Calculated properties

formula  case  method  remark  log10 k (s⁻¹) for barrier crossing from the adsorbed state, 300 °C  log10 k (s⁻¹) for barrier crossing from the adsorbed state, 400 °C
α-cristobalite SiO2(101) with 4.9 single silanols per nm²  reaction O-SiH2I* + H2O → O-SiH2(OH)* + HI (co-reactant's ligand exchange; following O-H* + SiH2I2 → O-SiH2I* + HI; the grafted Si is bonded to one O of the surface), 1.63 nm² cell  transition-state theory on ωB97M-V//r2SCAN+rVV10 with a CCSD(T) cluster correction  r2SCAN+rVV10 missed its lab check on barriers  5.9  6.8